Within r2SCAN+U+rVV10, CrOCl [Pmmn] (at 600 K) is found to have a lattice thermal conductivity of 12 W m⁻¹ K⁻¹, an isotopically pure κ_ph of 12 W m⁻¹ K⁻¹, a lattice thermal conductivity κ_L for 100 nm grains of 8.1 W m⁻¹ K⁻¹, a lattice thermal diffusivity (D_lat) of 5.0 mm²/s, a C_V of 2.46 MJ/(m³ K) and a heat-capacity-weighted phonon–phonon linewidth in per cent of frequency of 1.8.
Within DFT-r2SCAN, Y₃ONSe₂ [C2/m] (at 600 K) is found to have a lattice contribution to the thermal conductivity parallel to a of 1.8 W m⁻¹ K⁻¹, a lattice thermal conductivity along the b axis of 3.1 W m⁻¹ K⁻¹ and a lattice thermal conductivity κ_l in the c direction of 1.8 W m⁻¹ K⁻¹.
Within r2SCAN+U, BaCrAsO6 [P312] (at 600 K) is found to have a lattice contribution to the thermal conductivity parallel to a of 3.2 W m⁻¹ K⁻¹, a lattice thermal conductivity along the b axis of 3.2 W m⁻¹ K⁻¹ and a lattice thermal conductivity κ_l in the c direction of 1.6 W m⁻¹ K⁻¹.
Within r2SCAN+rVV10, K₂NaInP₂ [Ibam] (at 300 K) is found to have a lattice thermal conductivity of 2.1 W m⁻¹ K⁻¹, an isotopically pure κ_ph of 2.1 W m⁻¹ K⁻¹, a lattice thermal conductivity κ_L for 100 nm grains of 1.6 W m⁻¹ K⁻¹, a lattice thermal diffusivity (D_lat) of 1.4 mm²/s, a C_V of 1.46 MJ/(m³ K) and a heat-capacity-weighted phonon–phonon linewidth in per cent of frequency of 2.2.
W₃MoSe₈ [P-6m2] (at 600 K) was studied in r2SCAN+rVV10, where its lattice contribution to the thermal conductivity parallel to a equals 26 W m⁻¹ K⁻¹, its lattice thermal conductivity along the b axis equals 26 W m⁻¹ K⁻¹ and its lattice thermal conductivity κ_l in the c direction equals 0.72 W m⁻¹ K⁻¹.
Within r2SCAN+U, corkite (PbFe₃(PO₄)(SO₄)(OH)₆) (at 300 K) is found to have a lattice contribution to the thermal conductivity parallel to a of 1.1 W m⁻¹ K⁻¹, a lattice thermal conductivity along the b axis of 1.1 W m⁻¹ K⁻¹ and a lattice thermal conductivity κ_l in the c direction of 0.96 W m⁻¹ K⁻¹.
Within DFT-r2SCAN, YbPO₄ [I4₁/amd] (at 600 K) is found to have a lattice thermal conductivity of 6.1 W m⁻¹ K⁻¹, an isotopically pure κ_ph of 6.1 W m⁻¹ K⁻¹, a lattice thermal conductivity κ_L for 100 nm grains of 4.4 W m⁻¹ K⁻¹, a lattice thermal diffusivity (D_lat) of 2.0 mm²/s, a C_V of 3.11 MJ/(m³ K) and a heat-capacity-weighted phonon–phonon linewidth in per cent of frequency of 2.8.
AsTe [P-1] (at 300 K) was studied in r2SCAN+rVV10, where its lattice contribution to the thermal conductivity parallel to a equals 1.3 W m⁻¹ K⁻¹, its lattice thermal conductivity along the b axis equals 0.66 W m⁻¹ K⁻¹ and its lattice thermal conductivity κ_l in the c direction equals 0.74 W m⁻¹ K⁻¹.
Within r2SCAN+U, MgCrV(PO₄)₂F₂ [P-1] (at 600 K) is found to have a lattice contribution to the thermal conductivity parallel to a of 3.8 W m⁻¹ K⁻¹, a lattice thermal conductivity along the b axis of 5.2 W m⁻¹ K⁻¹ and a lattice thermal conductivity κ_l in the c direction of 3.4 W m⁻¹ K⁻¹.
Sc2IrO6 [P42/mnm] (at 600 K) was studied in DFT-r2SCAN, where its lattice contribution to the thermal conductivity parallel to a equals 6.1 W m⁻¹ K⁻¹, its lattice thermal conductivity along the b axis equals 6.1 W m⁻¹ K⁻¹ and its lattice thermal conductivity κ_l in the c direction equals 6.5 W m⁻¹ K⁻¹.
Within r2SCAN+rVV10, In₄Te₃ [Pnnm] (at 300 K) is found to have a lattice contribution to the thermal conductivity parallel to a of 0.61 W m⁻¹ K⁻¹, a lattice thermal conductivity along the b axis of 0.49 W m⁻¹ K⁻¹ and a lattice thermal conductivity κ_l in the c direction of 0.90 W m⁻¹ K⁻¹.
Within DFT-r2SCAN, AgScSi₂O₆ [C2/c] (at 600 K) is found to have a lattice contribution to the thermal conductivity parallel to a of 1.6 W m⁻¹ K⁻¹, a lattice thermal conductivity along the b axis of 1.5 W m⁻¹ K⁻¹ and a lattice thermal conductivity κ_l in the c direction of 2.9 W m⁻¹ K⁻¹.
Y₂Te₃ [C2/m] (at 600 K) was studied in r2SCAN+rVV10, where its lattice contribution to the thermal conductivity parallel to a equals 1.8 W m⁻¹ K⁻¹, its lattice thermal conductivity along the b axis equals 1.6 W m⁻¹ K⁻¹ and its lattice thermal conductivity κ_l in the c direction equals 1.5 W m⁻¹ K⁻¹.
orthorhombic perovskite ScCrO₃ (at 300 K) was studied in r2SCAN+U, where its lattice thermal conductivity equals 5.9 W m⁻¹ K⁻¹, its isotopically pure κ_ph equals 6.0 W m⁻¹ K⁻¹, its lattice thermal conductivity κ_L for 100 nm grains equals 4.4 W m⁻¹ K⁻¹, its lattice thermal diffusivity (D_lat) equals 1.9 mm²/s, its C_V equals 3.06 MJ/(m³ K) and its heat-capacity-weighted phonon–phonon linewidth in per cent of frequency equals 2.2.
Ag₂Mg₂TeO₆ [C2/m] (at 300 K) was studied in DFT-r2SCAN, where its lattice thermal conductivity equals 12 W m⁻¹ K⁻¹, its isotopically pure κ_ph equals 12 W m⁻¹ K⁻¹, its lattice thermal conductivity κ_L for 100 nm grains equals 6.8 W m⁻¹ K⁻¹, its lattice thermal diffusivity (D_lat) equals 5.4 mm²/s, its C_V equals 2.28 MJ/(m³ K) and its heat-capacity-weighted phonon–phonon linewidth in per cent of frequency equals 2.5.
SrCo₂F₆ [P-31m] (at 300 K) was studied in r2SCAN+U, where its lattice thermal conductivity equals 3.6 W m⁻¹ K⁻¹, its isotopically pure κ_ph equals 3.6 W m⁻¹ K⁻¹, its lattice thermal conductivity κ_L for 100 nm grains equals 2.8 W m⁻¹ K⁻¹, its lattice thermal diffusivity (D_lat) equals 1.4 mm²/s, its C_V equals 2.53 MJ/(m³ K) and its heat-capacity-weighted phonon–phonon linewidth in per cent of frequency equals 3.4.
Within DFT-r2SCAN, Li₄SrN₂ [I4₁/amd] (at 300 K) is found to have a lattice contribution to the thermal conductivity parallel to a of 10 W m⁻¹ K⁻¹, a lattice thermal conductivity along the b axis of 10 W m⁻¹ K⁻¹ and a lattice thermal conductivity κ_l in the c direction of 3.6 W m⁻¹ K⁻¹.
CsPrS₂ [R-3m] (at 300 K) was studied in r2SCAN+rVV10, where its lattice thermal conductivity equals 3.4 W m⁻¹ K⁻¹, its isotopically pure κ_ph equals 3.4 W m⁻¹ K⁻¹, its lattice thermal conductivity κ_L for 100 nm grains equals 2.4 W m⁻¹ K⁻¹, its lattice thermal diffusivity (D_lat) equals 2.7 mm²/s, its C_V equals 1.25 MJ/(m³ K) and its heat-capacity-weighted phonon–phonon linewidth in per cent of frequency equals 1.7.
Within r2SCAN+rVV10, Ba₂ZnSnS₅ [Cmc2₁] (at 300 K) is found to have a lattice thermal conductivity of 1.5 W m⁻¹ K⁻¹, an isotopically pure κ_ph of 1.5 W m⁻¹ K⁻¹, a lattice thermal conductivity κ_L for 100 nm grains of 1.1 W m⁻¹ K⁻¹, a lattice thermal diffusivity (D_lat) of 1.0 mm²/s, a C_V of 1.53 MJ/(m³ K) and a heat-capacity-weighted phonon–phonon linewidth in per cent of frequency of 3.4.
Within DFT-r2SCAN, CaFe2O4-type SrSc₂O₄ (at 300 K) is found to have a lattice contribution to the thermal conductivity parallel to a of 5.4 W m⁻¹ K⁻¹, a lattice thermal conductivity along the b axis of 11 W m⁻¹ K⁻¹ and a lattice thermal conductivity κ_l in the c direction of 4.9 W m⁻¹ K⁻¹.
Within r2SCAN+U, Zn3CoO4 [Pmn21] (at 300 K) is found to have a lattice contribution to the thermal conductivity parallel to a of 38 W m⁻¹ K⁻¹, a lattice thermal conductivity along the b axis of 38 W m⁻¹ K⁻¹ and a lattice thermal conductivity κ_l in the c direction of 46 W m⁻¹ K⁻¹.
Within r2SCAN+rVV10, CdBeTe₂ [Pna2₁] (at 300 K) is found to have a lattice thermal conductivity of 5.8 W m⁻¹ K⁻¹, an isotopically pure κ_ph of 5.9 W m⁻¹ K⁻¹, a lattice thermal conductivity κ_L for 100 nm grains of 2.4 W m⁻¹ K⁻¹, a lattice thermal diffusivity (D_lat) of 4.3 mm²/s, a C_V of 1.36 MJ/(m³ K) and a heat-capacity-weighted phonon–phonon linewidth in per cent of frequency of 0.80.
ScTaO₄ [P2₁/c] (at 300 K) was studied in DFT-r2SCAN, where its lattice thermal conductivity equals 9.1 W m⁻¹ K⁻¹, its isotopically pure κ_ph equals 9.2 W m⁻¹ K⁻¹, its lattice thermal conductivity κ_L for 100 nm grains equals 6.7 W m⁻¹ K⁻¹, its lattice thermal diffusivity (D_lat) equals 3.5 mm²/s, its C_V equals 2.64 MJ/(m³ K) and its heat-capacity-weighted phonon–phonon linewidth in per cent of frequency equals 2.3.
Ba₂ZnGe₂O₇ [P-42₁m] (at 600 K) was studied in DFT-r2SCAN, where its lattice thermal conductivity equals 1.3 W m⁻¹ K⁻¹, its isotopically pure κ_ph equals 1.3 W m⁻¹ K⁻¹, its lattice thermal conductivity κ_L for 100 nm grains equals 1.1 W m⁻¹ K⁻¹, its lattice thermal diffusivity (D_lat) equals 0.55 mm²/s, its C_V equals 2.37 MJ/(m³ K) and its heat-capacity-weighted phonon–phonon linewidth in per cent of frequency equals 6.8.
Within DFT-r2SCAN, BaSrF₄ [I4₁/amd] (at 300 K) is found to have a lattice contribution to the thermal conductivity parallel to a of 4.6 W m⁻¹ K⁻¹, a lattice thermal conductivity along the b axis of 4.6 W m⁻¹ K⁻¹ and a lattice thermal conductivity κ_l in the c direction of 4.9 W m⁻¹ K⁻¹.
Within r2SCAN+rVV10, GaGeAsSe [P3m1] (at 600 K) is found to have a lattice thermal conductivity of 8.3 W m⁻¹ K⁻¹, an isotopically pure κ_ph of 8.4 W m⁻¹ K⁻¹, a lattice thermal conductivity κ_L for 100 nm grains of 5.1 W m⁻¹ K⁻¹, a lattice thermal diffusivity (D_lat) of 5.0 mm²/s, a C_V of 1.67 MJ/(m³ K) and a heat-capacity-weighted phonon–phonon linewidth in per cent of frequency of 1.5.
Within r2SCAN+rVV10, PbHfS₃ [Pnma] (at 300 K) is found to have a lattice thermal conductivity of 1.5 W m⁻¹ K⁻¹, an isotopically pure κ_ph of 1.5 W m⁻¹ K⁻¹, a lattice thermal conductivity κ_L for 100 nm grains of 1.1 W m⁻¹ K⁻¹, a lattice thermal diffusivity (D_lat) of 0.93 mm²/s, a C_V of 1.63 MJ/(m³ K) and a heat-capacity-weighted phonon–phonon linewidth in per cent of frequency of 3.4.
Within DFT-r2SCAN, LuInO3 [P63cm] (at 600 K) is found to have a lattice thermal conductivity of 4.6 W m⁻¹ K⁻¹, an isotopically pure κ_ph of 4.6 W m⁻¹ K⁻¹, a lattice thermal conductivity κ_L for 100 nm grains of 3.1 W m⁻¹ K⁻¹, a lattice thermal diffusivity (D_lat) of 1.6 mm²/s, a C_V of 2.88 MJ/(m³ K) and a heat-capacity-weighted phonon–phonon linewidth in per cent of frequency of 4.6.
Ca₂NiCoSi₄O₁₂ [C2] (at 600 K) was studied in r2SCAN+U, where its lattice thermal conductivity equals 3.9 W m⁻¹ K⁻¹, its isotopically pure κ_ph equals 3.9 W m⁻¹ K⁻¹, its lattice thermal conductivity κ_L for 100 nm grains equals 3.4 W m⁻¹ K⁻¹, its lattice thermal diffusivity (D_lat) equals 1.2 mm²/s, its C_V equals 3.30 MJ/(m³ K) and its heat-capacity-weighted phonon–phonon linewidth in per cent of frequency equals 3.0.
Fe2Al3Si3 [P21/c] (at 600 K) was studied in DFT-r2SCAN (remark: metallic, and in good metals electrons carry most of the heat; the lattice part leaves out scattering by electrons, so may be too high), where its lattice thermal conductivity equals 1.6 W m⁻¹ K⁻¹, its isotopically pure κ_ph equals 1.6 W m⁻¹ K⁻¹, its lattice thermal conductivity κ_L for 100 nm grains equals 1.5 W m⁻¹ K⁻¹, its lattice thermal diffusivity (D_lat) equals 0.53 mm²/s, its C_V equals 3.05 MJ/(m³ K) and its heat-capacity-weighted phonon–phonon linewidth in per cent of frequency equals 6.0.
Within DFT-r2SCAN, Mg₂TiSnO₆ [R3] (at 300 K) is found to have a lattice thermal conductivity of 10 W m⁻¹ K⁻¹, an isotopically pure κ_ph of 10 W m⁻¹ K⁻¹, a lattice thermal conductivity κ_L for 100 nm grains of 5.8 W m⁻¹ K⁻¹, a lattice thermal diffusivity (D_lat) of 3.5 mm²/s, a C_V of 2.89 MJ/(m³ K) and a heat-capacity-weighted phonon–phonon linewidth in per cent of frequency of 1.5.
Within DFT-r2SCAN, Mg₄SnGe [R-3m] (at 600 K) is found to have a lattice thermal conductivity of 2.8 W m⁻¹ K⁻¹, an isotopically pure κ_ph of 2.9 W m⁻¹ K⁻¹, a lattice thermal conductivity κ_L for 100 nm grains of 2.3 W m⁻¹ K⁻¹, a lattice thermal diffusivity (D_lat) of 1.7 mm²/s, a C_V of 1.72 MJ/(m³ K) and a heat-capacity-weighted phonon–phonon linewidth in per cent of frequency of 3.0.